DFT results

| compound | symmetry | system | method | remark | hole effective mass m$_h$* harmonically averaged over directions [m_0] |
|---|---|---|---|---|---|
| trigonal Cd$_4$MgHg$_3$S$_4$Se$_4$ | P3m1 | - | GGA-PBEsol | doubtful: the gap is so narrow that the bands may be inverted | 0.118 |
| monoclinic Na$_4$SiGeS$_5$O | Cm | - | PBEsol+D3(BJ) | - | 1.247 |
| In3TeSeS | Cm, monoclinic | - | PBE+D3(BJ) | doubtful | 0.501 |
| tetragonal ScAlTaVO$_8$ | I-4 | - | GGA-PBEsol | - | 1.500 |
| orthorhombic Lu$_2$TaNbO$_8$ | Immm | - | GGA-PBE | - | 3.265 |
| trigonal SnHfTi$_2$O$_8$ | P3m1 | - | GGA-PBE | doubtful | 1.589 |
| monoclinic Ge$_2$Bi$_2$Te$_5$ | Cm | - | r²SCAN | - | 0.153 |
| Sn4TeS3Se4 | P3m1 | sheet, 2 layers | optB86b-vdW | - | 0.414 |
| InAlGa2O6 | R3 | - | PBE+D3(BJ) | doubtful | 1.659 |
| orthorhombic WMoSe$_4$ | Pmmn | nanosheet, 4-layer stack | GLLB-SC | - | 0.875 |
| monoclinic ScGaO$_3$ | C2/m | - | GGA-PBEsol | doubtful | 1.361 |
| Ba3SrS6 | Imm2 | - | GGA-PBEsol | - | 1.068 |
| Ge4SSe2Te | Pm | - | LDA | - | 0.357 |
| CaH2O2 | P-3m1 | sheet, 1 layer | GLLB-SC | - | 1.671 |
| monoclinic Th$_2$SeS$_5$ | Pm | nanosheet, 2-layer stack | rVV10 | - | 0.826 |
| tetragonal Zn$_2$SiGeP$_4$ | I-4 | - | revPBE | - | 0.270 |